First-principles data

W6Mo [R-3], (41-50) surface by r²SCAN -> surface energy 3.73 J/m2
SeOF2 [P21, monoclinic] by HSE -> calculated band gap 5.93 eV
KAuHg [C2/m] by r²SCAN -> magnetic moment 0.00 μB/atom
Sn2SiO6 [C2/c, monoclinic] by r²SCAN -> bulk modulus 43 GPa
Cu8Mg4Ge4PTe15 [Cm, monoclinic] by HSEsol -> formation energy -0.34 eV/atom
BaSiO3 [P212121, orthorhombic] by HSE -> calculated least direct gap 6.48 eV, calculated band gap with spin-orbit coupling 6.34 eV, density 4.38 g/cm³, energy above competing phases 23 meV/atom [experiment: density = 4.399 g/cm³ (orthorhombic, 298 K)]
Sr2As [I4/mmm] by r2SCAN+rVV10 (remark: with most of the surface rearranged) -> elongation of the equilibrium shape 1.41, flatness of the equilibrium shape 1, share of the equilibrium shape on its main form of face 36 %, mean surface energy of the equilibrium shape 0.52 J/m², formation energy of a 5 nm particle -0.927 eV per atom, sphericity of the equilibrium shape 0.92
FeTi2O2(PO4)2 [P21/c, monoclinic], ion: H, by: interstitial, directions: 3 by r2SCAN+U (on a learned potential's structures, which DFT didn't relax again where its forces were small, with any size correction from that potential's own relaxations) -> migration barrier for interstitial H in all three directions 1.302 eV
IrZnIn [P42/mmc, tetragonal] by r²SCAN -> volume 19.2 Å³/atom
LuWO4 [Cmmm, orthorhombic] by r2SCAN+U -> formation energy -2.92 eV/atom
La5Sb3 [P63/mcm, hexagonal] by r2SCAN+rVV10 (remark: the magnetic order is undecided) -> magnetic moment 0.21 μB/atom
HgZnTe2 [I-42d] by r2SCAN+rVV10 -> bulk modulus 48 GPa
KMgSb [P4/nmm, tetragonal] by GGA-PBEsol -> formation energy -0.60 eV/atom
Y4Ga2N [I4/mmm, tetragonal] by GGA-PBEsol -> volume 22.6 Å³/atom
B [Pnnm, orthorhombic], Be(B) by r2SCAN, against HSE06's band edges -> defect's donor level, below the conduction-band bottom 1.48 eV, defect's deepest level, from the nearer band edge 0.99 eV, dopant acceptor level above the valence-band top 1.23 eV
Zn3Se2S [Cc, monoclinic] by r2SCAN+rVV10 -> calculated least direct gap 2.11 eV